DFT results

r2SCAN meta-GGA predicts that Hf₂Mn₆SiTi₂V in P-3m1 has a shear modulus of 84 GPa and a Young's modulus of 179 GPa.

r²SCAN+U predicts that AlO₅V₂ in C2/c has a shear modulus of 85 GPa and a Young's modulus of 221 GPa.

r2SCAN meta-GGA predicts that AlBaNaO₃ in C2/c has a shear modulus of 53 GPa and a Young's modulus of 135 GPa.

r2SCAN meta-GGA predicts that Ba₂CrKNaO₁₂Ru₂Ta in Cmme has a shear modulus of 113 GPa and a Young's modulus of 280 GPa.